A 2D sheet of orthorhombic Mo3WO12 (space group Amm2, No. 38) (2 layers) was studied in rev-vdW-DF2, where its average nearest-neighbour interatomic distance equals 1.805 Å, its vertical distance between the top and bottom atoms equals 13.63 Å and its average spacing between adjacent layers equals 7.253 Å. Within HSE06@PBE, monoclinic lithium tetrachlorogallate (space group C2/m, No. 12) is found to have a calculated E_gap of 4.46 eV.